Simulation summary

NbAgGe2 (P4/nmm) by HSE06 → formation energy from the elements -0.18 eV atom⁻¹
Sc8Si (I4/mmm), lattice fixed to that of Hf8Si by PBEsol → elastic stiffness constant C33 103.8 GPa, elastic stiffness constant C44 45.31 GPa, Poisson's ratio ν_H in the Hill approximation 0.319, longitudinal wave velocity of the polycrystalline aggregate 5.913 km/s, transverse wave speed c_T in a polycrystalline solid 3.052 km/s, Θ_D (elastic) 373.2 K
tetragonal CaTiO3 perovskite by PBEsol → lowest zone-centre optic mode frequency (negative when imaginary) -105.4 1/cm
Hf3Co2Pd2Si5 (Pmm2) by MACE-MPA-0 (machine-learned potential) → bulk modulus B_0 159 GPa
YRu2Cu3 (P6/mmm) by PBEsol+DMFT → largest persistent d-electron local moment in the paramagnet 0.201 μB, largest instantaneous d-shell magnetic moment 1.517 μB, effective mass enhancement 1.193
Ga2SeS, two-dimensional (2D) nanosheet by r2SCAN → calculated band gap 2.65 eV
MoO3 (P6/mmm) by TM → density of states within about 0.2 eV of the Fermi energy 0.173 states/eV per atom, mean carrier speed at the Fermi energy 6.154 10⁵ m/s
Sc2O3 (Pbcn) by GW (G0W0 from r2SCAN) → calculated E_g^dir 6.000 eV; vs experiment: Sc2O3 (Ia-3): band gap 6.0 eV (approximate)
MgAg2GeSe4 (Ama2) by vdW-DF (remark: doubtful: it includes the strain energy of another functional's geometry) → configurational energy (I-42m ordering taken as zero) 69.64 meV atom⁻¹
CaSnTeO6 (P312), +2% uniaxial strain parallel to [1-100] by HSE06 → calculated E_g^dir 4.799 eV, harmonic average of the effective mass of holes over crystal directions 3.691 mₑ, strain energy per atom 2.943 meV atom⁻¹, uniaxial stress (tension positive) 3.763 GPa
HfWSi2C4 (P3m1), P3m1 order with 10% unlike pairs by PET-OMAD-S (machine-learned potential) → E_rel (reference: P3m1 ordering, 20% unlike pairs) 2.810 meV atom⁻¹
Ti2IrAl5 (C2/m) by LDA → formation energy from the elements -0.43 eV atom⁻¹